{"compound": "barium titanium oxide Ba₂TiO₄", "space_group": "#139", "method": "DFT-HSE06", "magnetic moment [μ_B/atom]": 0.0}